Calculated properties

We ran PET-OMAD-S+D3(BJ) (machine-learned potential) on AgCd2InSe4 [I-42m] and found that its incompressibility is 57 GPa. We ran AM05 on Rb2NbCl6 [Fm-3m] and found that its incompressibility is 11 GPa. When RhSn2 [Fm-3m] is calculated with PET-OMat-S (machine-learned potential), the incompressibility is 100 GPa. When TiMn2In [P4/mmm] is calculated with MACE-MPA-0 (machine-learned potential), the incompressibility is 97 GPa.